{"compound": "tetragonal Ba₄P₂O(112)", "space_group": "I4/mmm", "system": "terminated by half a layer of Ba over Ba, from the bulk band edges", "method": "hybrid DFT (HSE06)", "ionization potential [eV]": 2.43}
{"compound": "indium β-alumina (InAl₁₁O₁₇)", "system": "(10-10) surface, terminated by In (out of InAl₆O₃) over half a layer of O, Al₆O₃ (out of InAl₆O₃) and 2 O, from the bulk band edges", "method": "hybrid DFT (HSE06)", "ionization potential [eV]": 5.94}
{"compound": "InTe", "space_group": "P63/mmc", "system": "(0001) surface, ending in Te over In, from the bulk band edges", "method": "hybrid DFT (HSE06)", "ionization potential [eV]": 5.04}
{"compound": "BaCoS2", "space_group": "P-1", "system": "(001) surface, ending in BaCoS2 over BaCoS2, pattern: 1 of 2 that end so, from the bulk band edges", "method": "DFT (r2SCAN)", "ionization potential [eV]": 4.06}